First-principles data

F at the coincidence interface of Ru(0001) with bcc Ta(110), one solute atom per 0.76 nm², matched at 6:5 surface cells, rotated by 19.5°, Ta strained by 0.2% and -1.8% / PBEsol (remark: not checked against measurements; an idealized interface, with no sites tried inside the Ta) / segregation energy from a substitutional site in bulk Ru (negative if bound) (most stable site) -3.47 eV
hcp Ru (11-23)[1-100] symmetric tilt grain boundary containing Cl, substituting on the most compressed Ru site, one solute atom per 0.83 nm² / r2SCAN (remark: this method missed its lab check) / segregation energy from a substitutional site in bulk Ru (negative if bound) -0.31 eV